{"formula": "Y3Zr2InSn2", "sg": "Cmcm, No. 63", "xc": "r2SCAN", "ρ_calc [g/cc]": 6.33, "ΔE vs. competing phases [meV per atom]": 23, "cohesive energy of the solid [eV/atom]": 4.75, "density of states at the Fermi level [per eV per atom]": 0.41}
{"formula": "CaLa2O2", "sg": "I4/mmm, No. 139", "xc": "r2SCAN", "ρ_calc [g/cc]": 3.82, "ΔE vs. competing phases [meV per atom]": 87, "cohesive energy of the solid [eV/atom]": 5.55, "density of states at the Fermi level [per eV per atom]": 0.53}
{"formula": "Co6Ga2N", "sg": "I4/mmm, No. 139", "xc": "r2SCAN", "ρ_calc [g/cc]": 8.82, "ΔE vs. competing phases [meV per atom]": 137, "cohesive energy of the solid [eV/atom]": 4.36, "density of states at the Fermi level [per eV per atom]": 0.57}
{"formula": "Ir4Cu2Ga9", "sg": "P31m", "xc": "r2SCAN", "ρ_calc [g/cc]": 10.79, "ΔE vs. competing phases [meV per atom]": 33, "cohesive energy of the solid [eV/atom]": 4.50, "density of states at the Fermi level [per eV per atom]": 0.26}